Simulation summary

Calculations on orthorhombic AuK₃Rb₂O₂Te [Pmm2] with DFT-PBEsol yield an elastic Debye temperature of 178.6 K.
With DFT-HSE06, we obtain for monoclinic AlPt₂Ni₂ [C2/m] an elastic Debye temperature of 295.1 K.
Calculations on rhombohedral Zr₂GeC [R3m] with HISS yield an elastic Debye temperature of 508.9 K.
With DFT-PBEsol, we obtain for tetragonal InMo₃ [P4/mmm] an elastic Debye temperature of 361.2 K.
With DFT-PBEsol, we obtain for orthorhombic GaIn₃P₃Sb [Pmm2] an elastic Debye temperature of 277.0 K.
With DFT-PBEsol, we obtain for HfNbC [R3m] an elastic Debye temperature of 302.8 K.
With SevenNet-0 (machine-learned potential), we obtain for monoclinic Cd₃HgSSe₃ [Cm] an elastic Debye temperature of 164.1 K.
With DFT-PBEsol, we obtain for monoclinic ScLiSTe [Cc] an elastic Debye temperature of 165.1 K.
Calculations on monoclinic InGaBAlSb₄ [Pm] with PET-OMAD-S (machine-learned potential) yield an elastic Debye temperature of 240.2 K.
Calculations on orthorhombic Ti₄CN₃ [Pmmm] with DFT-HSE06 yield an elastic Debye temperature of 971.1 K.
With DFT-PBEsol, we obtain for orthorhombic CuRuMo₃Nb₃ [Pmm2] an elastic Debye temperature of 409.8 K.
With DFT-PBEsol, we obtain for monoclinic Mo₆Ta₄TiZr [C2/m] an elastic Debye temperature of 276.8 K.